Relaxed structures from a DFT study of F on O's site next to Hf on Al's site in Al2O3 (R-3c)

They can include metastable forms, forms that only their symmetry keeps from distorting, and reference structures, such as a clean host or a free molecule. Many lattices were held, and may come from another functional. Learned potentials proposed many of the starting structures, and made any amorphous part.

A supercell with the defect (75 Al, 1 F, 1 Hf and 113 O atoms, charge -2), relaxed in r2SCAN:
190
Lattice="4.7596 10.9917 -4.3321 7.1393 -9.6178 -4.3321 -11.8989 -1.374 -4.3321" pbc="T T T"
O 0.825 1.385 -11.731
Al -0.035 -0.018 -11.028
Al -0.001 -2.755 -10.592
Al 2.385 1.326 -10.576
Al -2.395 1.381 -10.58
O -3.166 -5.273 -9.807
O -3.107 -2.817 -9.754
O -0.916 -4.114 -9.747
O 1.655 -2.858 -9.748
O -0.732 -1.273 -9.737
O 4.041 -1.292 -9.719
O -3.309 0.007 -9.741
O 1.447 -0.023 -9.693
O 6.217 -0.014 -9.749
O 4.038 1.216 -9.691
O -0.77 1.252 -9.697
O -3.126 2.867 -9.743
O 1.653 2.857 -9.738
O -0.961 4.128 -9.705
O -3.128 5.397 -9.739
Al -4.777 -5.478 -8.882
Al 0.028 -5.484 -8.918
Al -2.379 -1.366 -8.901
Al 2.385 -1.385 -8.892
Al 7.134 -1.377 -8.906
Al 0 2.745 -8.905
Al 4.745 2.742 -8.913
Al -4.759 2.755 -8.906
Al -2.402 6.884 -8.899
F -2.512 -7.157 -8.757
Al 2.379 4.122 -8.466
Al -4.861 -8.235 -8.382
Al -2.388 -4.111 -8.445
Al 2.4 -4.125 -8.422
Al -4.743 0.008 -8.431
Al 0.007 -0.002 -8.402
Al 4.756 -0.007 -8.414
Al 9.509 -0.013 -8.421
Al -2.374 4.124 -8.41
Al -4.77 8.273 -8.408
O -6.481 -8.359 -7.559
O 0.752 -6.75 -7.581
O 3.312 -5.499 -7.577
O -6.276 -5.45 -7.553
O -1.43 -5.438 -7.553
O -4.039 -4.211 -7.582
O 0.751 -4.227 -7.585
O 5.491 -4.217 -7.588
O -6.416 -2.623 -7.578
O -1.65 -2.634 -7.584
O 3.11 -2.641 -7.572
O 7.86 -2.616 -7.604
O -3.832 -1.367 -7.58
O 0.919 -1.385 -7.567
O 5.676 -1.373 -7.573
O 10.435 -1.382 -7.583
O -6.376 -0.112 -7.617
O -1.645 -0.118 -7.571
O 3.106 -0.126 -7.568
O 7.859 -0.111 -7.584
O -4.003 1.489 -7.587
O 0.731 1.483 -7.572
O 5.491 1.483 -7.579
O 10.214 1.467 -7.554
O -1.456 2.748 -7.566
O 3.301 2.749 -7.587
O 8.032 2.741 -7.585
O -6.163 2.761 -7.615
O -4.011 4.021 -7.572
O 0.73 4.012 -7.589
O 5.489 4.01 -7.586
O -6.406 5.606 -7.58
O -1.652 5.616 -7.578
O 3.106 5.611 -7.594
O -3.842 6.868 -7.582
O 0.914 6.871 -7.592
O -6.431 8.13 -7.574
O -1.653 8.133 -7.58
O -4.04 9.657 -7.507
O -1.471 -8.461 -7.387
O -4.205 -6.717 -7.444
Al -2.402 -6.893 -6.846
Al 9.508 -2.765 -6.752
Al -7.096 1.397 -6.782
Al 2.388 -6.871 -6.734
Al -7.161 -6.848 -6.726
Al 0.001 -2.758 -6.743
Al 4.762 -2.751 -6.73
Al -4.759 -2.74 -6.744
Al -2.367 1.37 -6.724
Al 2.386 1.373 -6.735
Al 7.128 1.368 -6.739
Al -4.753 5.5 -6.735
Al 0.006 5.494 -6.745
Al 4.753 5.493 -6.748
Al -2.394 9.613 -6.733
Al 2.364 -9.629 -6.263
Al -0.011 -5.501 -6.259
Al 4.771 -5.508 -6.26
Al -7.124 -1.355 -6.262
Al -2.373 -1.378 -6.259
Al 2.378 -1.374 -6.252
Al 7.143 -1.375 -6.258
Al -4.725 2.759 -6.253
Al 0.007 2.751 -6.254
Al 4.756 2.752 -6.263
Al -2.376 6.868 -6.254
Al 2.383 6.864 -6.269
Al 7.127 6.878 -6.257
Al -4.785 -5.488 -6.22
Al -9.512 2.67 -6.227
O -7.707 0.18 -5.484
O 3.846 1.355 -5.452
O -7.683 2.68 -5.51
O 4.041 4.261 -5.456
O 3.987 -9.766 -5.406
O 6.251 -8.226 -5.449
O 1.638 -8.139 -5.421
O -0.916 -6.855 -5.399
O 3.809 -6.866 -5.406
O -3.115 -5.595 -5.413
O 1.642 -5.603 -5.414
O 6.356 -5.555 -5.378
O -5.504 -3.999 -5.405
O -0.724 -4.004 -5.413
O 4.016 -4.005 -5.421
O -3.299 -2.75 -5.421
O 1.458 -2.753 -5.418
O -8.075 -2.723 -5.413
O 6.2 -2.728 -5.407
O -5.47 -1.489 -5.422
O -0.727 -1.492 -5.425
O 4.022 -1.478 -5.404
O -3.085 0.107 -5.416
O 1.654 0.106 -5.418
O 6.415 0.11 -5.424
O -5.575 1.382 -5.407
O -0.913 1.371 -5.415
O -3.081 2.642 -5.405
O 1.654 2.635 -5.43
O 6.412 2.642 -5.423
O -0.728 4.242 -5.433
O -5.451 4.251 -5.414
O -3.286 5.498 -5.407
O 1.465 5.504 -5.442
O 6.223 5.504 -5.421
O -0.727 6.76 -5.422
O 4.033 6.767 -5.424
O 1.64 8.339 -5.422
O 6.404 8.342 -5.408
O 3.806 9.591 -5.42
Hf -9.742 0.307 -4.75
Al 4.697 -8.274 -4.573
Al -2.383 -4.128 -4.581
Al 2.375 -4.122 -4.576
Al -4.72 -0.006 -4.577
Al 0.008 -0.009 -4.581
Al 4.765 0.015 -4.578
Al -2.353 4.121 -4.558
Al 2.391 4.131 -4.574
Al 4.756 8.244 -4.573
Al 2.365 -6.864 -4.094
Al -4.767 -2.752 -4.097
Al -0.009 -2.757 -4.101
Al 4.739 -2.731 -4.088
Al -7.065 1.366 -4.108
Al -2.347 1.394 -4.062
Al 2.379 1.401 -4.08
Al 0.004 5.503 -4.102
Al 4.764 5.496 -4.099
O 3.242 2.883 -3.424
O 0.913 -4.124 -3.254
O -1.66 -2.867 -3.257
O -4.027 -1.278 -3.259
O 0.71 -1.289 -3.269
O -6.182 -0.022 -3.251
O -1.481 -0.038 -3.272
O 0.707 1.224 -3.274
O 0.925 4.154 -3.317
O 3.123 5.395 -3.264
O 3.094 -5.376 -3.247
O 3.088 -2.847 -3.248
O 3.297 0.019 -3.238
O -4.005 1.257 -3.231
O -1.618 2.875 -3.23
Al -2.401 -1.395 -2.406
Al 2.351 -1.368 -2.407
Al 0.144 2.759 -2.285
Al -0.08 -0.013 -1.952
O 1.562 -0.185 -1.12
